First-principles data

dissociation of adsorbed SiHI into adsorbed SiI and an adsorbed H atom on Si-terminated PtSi(011) (axes b < a < c) by harmonic transition-state theory on r2SCAN+rVV10//rev-vdW-DF2 (remark: the same calculation in rev-vdW-DF2 missed its lab check on barriers) -> log10 of the forward rate constant in s⁻¹ at 200 °C 9.2, log10 of the forward rate constant in s⁻¹ at 300 °C 9.9, log10 of the forward rate constant in s⁻¹ at 400 °C 10.4, log10(k_rev/s⁻¹) at 300 °C, per site at unit coverages 4.7